[r²SCAN + SOC] YNiB₄ in I4/mmm, r2SCAN lattice parameters and atomic positions: mean Fermi velocity = 3.48 ×10⁵ m/s
[r2SCAN meta-GGA] LaIrGe in I4₁md, r2SCAN lattice parameters and atomic positions: mean Fermi velocity = 3.92 ×10⁵ m/s